{"compound": "ScAl7P8", "space_group": "P-4m2", "method": "r²SCANh", "cell volume per atom [Å³/atom]": 21.1}
{"compound": "Tm2NiSn6", "space_group": "Cmmm", "method": "r²SCAN", "cell volume per atom [Å³/atom]": 23.6}